Crystal; Space group; Case; Theory; Shortest S-Ta interatomic distance [Å]; Shortest S-N interatomic distance [Å]; off-center displacement of S from the vacancy at the nearest ideal N site [Å]; Jump length of S [Å]
hexagonal TaN (tantalum nitride); P6̄2m; interstitial S (Sᵢ) diffusion, S on the N site with that atom kicked out in the ground state, at the highest saddle point for 3D diffusion, where S has 5 Ta and 4 N neighbors and host N is off-lattice; r²SCAN; 2.19; 2.31; 1.21; 1.41